DFT results

Crystal	Space group	System	Theory	Remark	Result
TiMo2VS8	P3m1	P substituting for S (site 2 of 8), 1 in 24	r2SCAN+D3(BJ)	-	N(E) within ~0.4 eV of E_F 0.223 states/eV per atom; spin polarization around the Fermi energy 2.82 %; total spin moment m_s of the cell 3.783 Bohr magnetons; largest single-site spin moment (m_max) 0.987 Bohr magnetons
Ru-Rh-Co compound RuRh2Co	R-3m	(11-20) slab, 4.0 Å thick	PBEsol+DMFT	-	calculated energy gap 0.0 eV
NiCu	Pnma	(100) surface, 10.5 Å film	r2SCAN meta-GGA	doubtful	E_surf 2.1 J/m2
Pd-Au-In compound Pd3Au2In2	R-3m	V_In (q = 0), 28-atom supercell	r2SCAN meta-GGA	-	N(E) within ~0.4 eV of E_F 0.369 states/eV per atom
gallium sulfide (Ga2S3)	I4_1md	Zn_Ga, 1 out of 16	r2SCAN meta-GGA	-	lattice constant a 6.760 angstrom; unit cell dimension c 10.69 angstrom; mean distance between the dopant and its 4 nearest neighbours 2.346 angstrom; ΔV_atom/V_atom -0.075 %
NpB2C	R-3m	neutral B-on-C antisite, 24-atom cell	DFT-LDA	-	N(E) within ~0.4 eV of E_F 1.294 states/eV per atom; spin polarization around the Fermi energy 66.23 %; total spin moment m_s of the cell 17.75 Bohr magnetons; largest single-site spin moment (m_max) 2.703 Bohr magnetons
Ta-Nb compound Ta3Nb4	I4/mmm	(110) slab, 11.6 Å thick	WC	doubtful: it includes the strain energy of another functional's geometry	E_surf 2.5 J/m2
hafnium zirconium indium carbide (Hf2ZrInC)	P4/mmm	V_Hf (q = 0), 30-atom supercell	GGA-PBEsol	-	N(E) within ~0.4 eV of E_F 0.499 states/eV per atom